According to DFT (r2SCAN), C on O's site next to La on Hf's site in monoclinic HfO2 (P21/c) (on the O site with 3 Hf neighbours at a mean 2.08 Å, net spin 2 μB at charge +1 and 1 μB at charge 0, in a metastable form at charge 0) (remark: it has rearranged away from the named sites; one charge is never the lowest (negative U); such barriers missed their lab check, and real ones can be far lower) has a classical capture barrier from the configuration-coordinate curves (electron capture at charge +1) of 0.63 eV and a Marcus capture barrier (electron capture at charge +1) of 0.33 eV. According to DFT (r2SCAN), hydrogen at an interstitial site ($\mathrm{H_{i}}$) in rock-salt MgO (total magnetic moment 0 μB for q = +1 and 1 μB for q = 0) (remark: one charge is never the lowest (negative U); one vibration describes it poorly; from an extrapolated curve; such barriers missed their lab check, and real ones can be far lower) has a classical capture barrier from the configuration-coordinate curves (electron capture at charge +1) of 0.44 eV, a Marcus capture barrier (electron capture at charge +1) of 0.30 eV and a Marcus capture barrier (hole capture at charge 0) of 0.18 eV. At the HISS level, platinum at an interstitial site ($\mathrm{Pt_{i}}$) in α-Al$_{2}$O$_{3}$ (total spin moment of 1 μB in the -1 charge state and 0 μB in the -2 charge state, with a metastable structure in the -2 charge state) (remark: one charge is never the lowest (negative U); such barriers missed their lab check, and real ones can be far lower) shows a classical capture barrier from the configuration-coordinate curves (electron capture at charge -1) of 0.31 eV and a Marcus capture barrier (electron capture at charge -1) of 0.17 eV. According to hybrid DFT (HSE06), a vacancy–fluorine defect pair ($\mathrm{V_{Si}}$–$\mathrm{F_{i}}$) in 4H-SiC (hexagonal Si site, spin moment 1 μB in charge state 0 and 2 μB in charge state -1) (remark: the spin is unsure; may be a broken-symmetry spin state; such barriers missed their lab check, and real ones can be far lower) has a classical capture barrier from the configuration-coordinate curves (electron capture at charge 0) of 1.86 eV, a Marcus capture barrier (electron capture at charge 0) of 0.78 eV and a Marcus capture barrier (hole capture at charge -1) of 2.06 eV. At the DFT (r2SCAN) level, a rhenium substitutional on cadmium ($\mathrm{Re_{Cd}}$) in sphalerite-type CdTe (total spin moment of 0 μB in the +1 charge state and 1 μB in the 0 charge state, with a metastable structure in the 0 charge state) (remark: a lower electronic state was found; such barriers missed their lab check, and real ones can be far lower) shows a classical capture barrier from the configuration-coordinate curves (electron capture at charge +1) of 0.02 eV, a Marcus capture barrier (electron capture at charge +1) of 0.02 eV, a classical capture barrier from the configuration-coordinate curves (hole capture at charge 0) of 0.95 eV and a Marcus capture barrier (hole capture at charge 0) of 1.01 eV. At the hybrid DFT (HSE06) level, a carbon–titanium defect pair ($\mathrm{C_{Si}}$–$\mathrm{Ti_{Si}}$) in beta-Si$_{3}$N$_{4}$ (total spin moment of 1 μB in the -1 charge state and 0 μB in the -2 charge state, with a metastable structure in the -1 charge state) (remark: the spin is unsure; a lower electronic state was found; from an extrapolated curve; such barriers missed their lab check, and real ones can be far lower) shows a classical capture barrier from the configuration-coordinate curves (hole capture at charge -2) of 1.30 eV. At the HISS level, a bismuth–nitrogen defect pair ($\mathrm{Bi_{Si}}$–$\mathrm{N_{i}}$) in Si-I (total magnetic moment 0 μB for q = +2 and 1 μB for q = +1) (remark: such barriers missed their lab check, and real ones can be far lower) shows a classical capture barrier from the configuration-coordinate curves (hole capture at charge +1) of 0.02 eV and a Marcus capture barrier (hole capture at charge +1) of 0.04 eV. According to DFT (r2SCAN), a platinum substitutional on titanium ($\mathrm{Pt_{Ti}}$) in rutile (TiO$_{2}$) (total magnetic moment 1 μB for q = -1 and 0 μB for q = -2) (remark: the spin is unsure; depends on the cell's size; the host also self-traps holes; such barriers missed their lab check, and real ones can be far lower) has a classical capture barrier from the configuration-coordinate curves (hole capture at charge -2) of 2.06 eV. According to DFT (r2SCAN), a technetium substitutional on indium ($\mathrm{Tc_{In}}$) in bixbyite In$_{2}$O$_{3}$ (indium site having 6 oxygen neighbours, mean distance 2.18 Å, excess of spin-up over spin-down worth 2 μB at charge +2 and 3 μB at charge +1, charge +2 relaxed to a metastable form) (remark: such barriers missed their lab check, and real ones can be far lower) has a classical capture barrier from the configuration-coordinate curves (electron capture at charge +2) of 0.06 eV and a Marcus capture barrier (electron capture at charge +2) of 0.09 eV. At the hybrid DFT (HSE06) level, an iridium substitutional on zirconium ($\mathrm{Ir_{Zr}}$) in monoclinic ZrO$_{2}$ (total magnetic moment 1 μB for q = -4 and 0 μB for q = -5) (remark: it has rearranged away from the named sites; one charge is never the lowest (negative U); such barriers missed their lab check, and real ones can be far lower) shows a classical capture barrier from the configuration-coordinate curves (electron capture at charge -4) of 0.00 eV and a Marcus capture barrier (electron capture at charge -4) of 0.00 eV. At the DD-r2SCAN level, a cobalt substitutional on germanium ($\mathrm{Co_{Ge}}$) in rutile GeO$_{2}$ (total spin moment of 0 μB in the -1 charge state and 1 μB in the -2 charge state, with a metastable structure in the -2 charge state) (remark: a lower electronic state was found; a real capture probably passes through an excited state; such barriers missed their lab check, and real ones can be far lower) shows a classical capture barrier from the configuration-coordinate curves (electron capture at charge -1) of 0.02 eV, a Marcus capture barrier (electron capture at charge -1) of 0.02 eV, a classical capture barrier from the configuration-coordinate curves (hole capture at charge -2) of 1.79 eV and a Marcus capture barrier (hole capture at charge -2) of 1.64 eV. At the DD-r2SCAN level, Sb on Si's site next to a vacancy of Si in zinc-blende SiGe (F-43m) (an ordered alloy, net spin 1 μB at charge 0 and 2 μB at charge -1) (remark: the same atoms are lower as another defect; the spin is unsure; from an extrapolated curve; such barriers missed their lab check, and real ones can be far lower) shows a classical capture barrier from the configuration-coordinate curves (electron capture at charge 0) of 0.97 eV and a classical capture barrier from the configuration-coordinate curves (hole capture at charge -1) of 0.34 eV. At the hybrid DFT (HSE06) level, a sulfur–hydrogen defect pair ($\mathrm{S_{N}}$–$\mathrm{H_{i}}$) in wurtzite GaN (P6$_{3}$mc, No. 186) (total magnetic moment 0 μB for q = +2 and 1 μB for q = +1) (remark: one charge is never the lowest (negative U); the pair isn't bound at some charges; from an extrapolated curve; such barriers missed their lab check, and real ones can be far lower) shows a classical capture barrier from the configuration-coordinate curves (electron capture at charge +2) of 0.11 eV, a Marcus capture barrier (electron capture at charge +2) of 0.11 eV and a Marcus capture barrier (hole capture at charge +1) of 1.20 eV. According to hybrid DFT (HSE06), a phosphorus substitutional on silicon ($\mathrm{P_{Si}}$) in zircon (ZrSiO$_{4}$) (total magnetic moment 0 μB for q = +1 and 1 μB for q = 0) (remark: one charge is never the lowest (negative U); from an extrapolated curve; such barriers missed their lab check, and real ones can be far lower) has a classical capture barrier from the configuration-coordinate curves (electron capture at charge +1) of 0.02 eV and a Marcus capture barrier (electron capture at charge +1) of 0.03 eV. At the DFT (r2SCAN) level, a nickel substitutional on tin ($\mathrm{Ni_{Sn}}$) in rutile SnO$_{2}$ (P4$_{2}$/mnm, No. 136) (total magnetic moment 3 μB for q = -1 and 2 μB for q = -2) (remark: the spin is unsure; such barriers missed their lab check, and real ones can be far lower) shows a classical capture barrier from the configuration-coordinate curves (electron capture at charge -1) of 0.05 eV, a Marcus capture barrier (electron capture at charge -1) of 0.05 eV and a Marcus capture barrier (hole capture at charge -2) of 0.35 eV. According to DFT (r2SCAN), a vacancy of O next to a vacancy of Zr in HfZrO4 (Pc) (on the O site with 2 Hf + 2 Zr neighbours at a mean 2.19 Å, net spin 0 μB at charge +2 and 1 μB at charge +1, in a metastable form at charge +1) (remark: a lower electronic state was found; one vibration describes it poorly; the carrier changes its orbital on the way; from an extrapolated curve; such barriers missed their lab check, and real ones can be far lower) has a classical capture barrier from the configuration-coordinate curves (electron capture at charge +2) of 0.00 eV. At the DFT (r2SCAN) level, a magnesium–vacancy defect pair ($\mathrm{Mg_{Ga}}$–$\mathrm{V_{Ga}}$) in beta-Ga$_{2}$O$_{3}$ (on a 4-coordinated Ga (⟨Ga–O⟩ = 1.84 Å) and a 6-coordinated Ga (⟨Ga–O⟩ = 2.00 Å), M = 1 μB (q = +1) and 2 μB (q = 0), metastable structure at q = +1, 0) (remark: the same atoms are lower as another defect; may be a broken-symmetry spin state; one charge is never the lowest (negative U); the pair isn't bound at some charges; the carrier changes its orbital on the way; the host also self-traps holes; from an extrapolated curve; such barriers missed their lab check, and real ones can be far lower) shows a classical capture barrier from the configuration-coordinate curves (hole capture at charge 0) of 0.08 eV and a Marcus capture barrier (hole capture at charge 0) of 0.09 eV. According to DFT (r2SCAN), a vacancy of Ga in zinc-blende GaP (F-43m) (net spin 3 μB at charge 0 and 2 μB at charge -1) (remark: the spin is unsure; the carrier changes its orbital on the way; from an extrapolated curve; such barriers missed their lab check, and real ones can be far lower) has a classical capture barrier from the configuration-coordinate curves (electron capture at charge 0) of 1.80 eV and a classical capture barrier from the configuration-coordinate curves (hole capture at charge -1) of 0.03 eV. According to hybrid DFT (HSE06), Mn on Hf's site in HfSiO4 (I41/amd) (net spin 3 μB at charge 0 and 4 μB at charge -1) (remark: from an extrapolated curve; such barriers missed their lab check, and real ones can be far lower) has a classical capture barrier from the configuration-coordinate curves (hole capture at charge -1) of 0.00 eV. At the HISS level, a palladium substitutional on aluminum ($\mathrm{Pd_{Al}}$) in wurtzite AlN (P6$_{3}$mc, No. 186) (total magnetic moment 3 μB for q = 0 and 2 μB for q = -1) (remark: such barriers missed their lab check, and real ones can be far lower) shows a classical capture barrier from the configuration-coordinate curves (hole capture at charge -1) of 2.43 eV and a Marcus capture barrier (hole capture at charge -1) of 1.91 eV. According to DFT (r2SCAN), a tin–hydrogen defect pair ($\mathrm{Sn_{Zn}}$–$\mathrm{H_{i}}$) in wurtzite ZnO (P6$_{3}$mc, No. 186) (total magnetic moment 1 μB for q = +2 and 0 μB for q = +1) (remark: one charge is never the lowest (negative U); the pair isn't bound at some charges; such barriers missed their lab check, and real ones can be far lower) has a classical capture barrier from the configuration-coordinate curves (hole capture at charge +1) of 0.14 eV.